{"formula": "SiO2 (amorphous, OH surface density 4.1/nm²)", "case": "etch step (*O)2SiF2 + HBr(g) → (*O)SiBrF2 + *OH (HBr breaking the Si-O back bond; once the site has reacted with 1 HF), at the silicon atom that originally has 1.57 and 1.58 Å Si-F bonds and 1.60 and 1.61 Å Si-O bonds, losing the 1.61 Å bond, 1.45 nm² per cell", "xc": "rev-vdW-DF2//r2SCAN+rVV10", "remark": "not checked against measurements; one patch of a glass that a learned potential made; one site of one small amorphous model; the surface is metastable, as it has a lower form", "adsorption energy of the pre-reaction complex (negative if exothermic) [eV]": -0.40, "ΔE (separated reactants → product) [eV]": 0.01, "reaction energy from separated reactants to product at the most favorable site found [eV]": -0.07}
{"formula": "a single Rh adatom on TiN(111), with a full layer of O in the places of the next N", "xc": "rev-vdW-DF2", "remark": "the same calculation in r2SCAN+rVV10 missed its lab check on metal adatoms; an idealized termination", "adsorption energy relative to the free atom (negative = bound) [eV]": -2.785}
{"formula": "beta-silicon nitride", "sg": "P63/m", "case": "Rh-on-Si substitution (RhSi), M_tot = 1 μ_B at q = -4, M_tot = 0 μ_B at q = -5", "xc": "HISS", "remark": "an unsure charge correction; such barriers missed their lab check, and real ones can be far lower", "classical electron-capture energy barrier from the crossing of the configuration-coordinate curves, initial charge -4 [eV]": 0.18, "Marcus barrier for electron capture in charge state -4 [eV]": 0.16}
{"formula": "nitrogen substituting for oxygen in amorphous indium gallium zinc oxide (In:Ga:Zn = 2:1:1)", "case": "parent site O, CN = 3: Ga (1.87 Å), In (2.05 Å), In (2.14 Å)", "xc": "HSE06 (relaxed in HSE06)", "remark": "a learned potential made the glass; not checked against measurements, and a related check on crystals missed; one site in one model", "U_eff [eV]": 0.94}
{"formula": "the reaction SiF3CH3* → SiF2CH3* + F* on Si-terminated tetragonal MoSi2(112) precovered with 14.5 F per nm²", "case": "1.24 nm² cell", "xc": "rev-vdW-DF2", "remark": "this method missed its lab check on clean surfaces' barriers; the layer has a lower arrangement that the search missed; the surface itself rearranges; counts from the reactant's rearranged layer; the top may be too high, as its layer is in a higher form than the reactant's; may include a further rebuilding of the surface", "apparent activation energy relative to the gas-phase reactant [eV]": 2.06, "transition-state energy relative to that on the clean surface, both referenced to the gas phase [eV]": 1.37}
{"formula": "gas-phase dissociation SiPhCl2 → SiCl2 + Ph", "xc": "PBE0-D3(BJ)//ωB97X-D3(BJ)", "remark": "not checked against measurements", "bond dissociation energy at 0 K [eV]": 2.58}
{"formula": "Cu interstitial in a-Si3N4", "case": "mean over the most stable site of each cell", "xc": "HSE06 on r2SCAN geometries", "remark": "not checked against measurements; a learned potential made the glass; the guest binds to a flaw of the glass in some cells; a charge between them is left out, as it didn't stay on the guest", "transition level (+1/-1) above Ev [eV]": 2.57}
{"formula": "reaction CN* → C* + N* on Mo/N-terminated β-Mo2N(001)", "xc": "optB88-vdW//rev-vdW-DF2", "remark": "the same calculation in rev-vdW-DF2 missed its lab check; a lower path, on which other bonds change too, may exist", "barrier height from the adsorbed reactant to the transition state [eV]": 1.92}
{"formula": "gaseous (CH3)2CHNHC(CH3)2", "xc": "ωB97M-V//ωB97X-D3(BJ)", "remark": "not checked against measurements", "IP_ad [eV]": 4.79}
{"formula": "bare Cu(111) following nitrogen adsorption, 18.2 × 10¹⁴ cm⁻² N added", "case": "reaction NH3(g) → N(surface) + 3/2 H2(g), surface area of 0.66 nm² per cell", "xc": "RPBE//r2SCAN+rVV10", "remark": "r2SCAN+rVV10 missed its lab check; a rebuilt layer, which a real surface needn't reach", "ΔEr averaged over coverage from 0 to this value [eV]": 2.41}
{"formula": "hydrogenated amorphous carbon (a-C:H) with 36% H (modelled as C96H54)", "case": "one Ar atom, at one cell's lowest site, centred 2.35 Å from the nearest atom of the undisturbed glass, closest contact Ar to H 2.44 Å, at rest", "xc": "r2SCAN+rVV10", "remark": "the glass is a bond-switching model", "Bader effective charge of argon [e]": -0.02, "max. glass-atom displacement [Å]": 0.21, "strain energy stored in the glass [eV]": 0.08}
{"formula": "amorphous In-Ga-Zn-O (In:Ga:Zn = 3:1:1)", "case": "O vacancy (charge +1; the missing O was bonded to 3 In and 1 Zn; nearest metals In at 2.1 Å, In at 2.3 Å, Zn at 2.6 Å, In at 2.7 Å and Zn at 2.9 Å)", "xc": "DFT-r2SCAN", "remark": "not checked against measurements; a learned potential made the glass; it may ionize in a larger cell; this form is never the stable one in HSE06", "standard deviation of the full EPR spectrum due to In, Ga and H hyperfine splittings [mT]": 184.4, "rms width of the whole ESR spectrum from In, Ga and H hyperfine coupling with the dominant nucleus omitted [mT]": 116.8, "effective fraction of the ~170-atom cell over which the spin is delocalised (participation ratio)": 0.170}